Calculated properties

DFT-r2SCAN gives Ba4TiRu3O12(10-11) [R-3m, #166] (Ti termination above Ba) a vacuum work function of 3.14 eV.